- W₃Pt (P2/m): EAM (force field) cell volume per atom 16.2 Å^3/atom
- Pb3CdS4 (Pmmm), +2% biaxial strain in the (001) plane: DFT (r2SCAN) lattice parameter a 4.193 angstrom, length of lattice vector b 6.006 angstrom, c 8.164 angstrom, calculated density 6.963 g/cm3, mean nearest-neighbour distance 2.880 angstrom, minimum first-shell distance around Cd 2.799 angstrom
- W₃HfS₄Se₄ (P-6m2): GFN1-xTB (tight binding) cell volume per atom 18.9 Å^3/atom
- Fe₃CoPtNi (P4mm), under biaxial strain of -0.5% in the (001) plane: SevenNet-l3i5 (machine-learned potential) ΔE vs. the undeformed cell 0.335 meV/atom, average in-plane stress (σxx + σyy)/2 (tensile > 0) -0.919 GPa
- W₂O₃S₃ (Cmm2), under uniaxial strain of -1% in the [010] direction: PBE+D3(BJ) ΔE vs. the undeformed cell 0.189 meV/atom, axial stress under uniaxial loading (tensile positive) -0.245 GPa
- Li₃FeNi₄O₈ (C2/m): PBE+U cell volume per atom 9.0 Å^3/atom
- ZrN (P6₃/mmc), +2.25% biaxial (10-10) strain at constant perpendicular cell length: revPBE (remark: doubtful) mean Fermi speed 4.402 10⁵ m/s
- Zr₂PtNi (P4/mmm): RPBE formation energy -0.64 eV per atom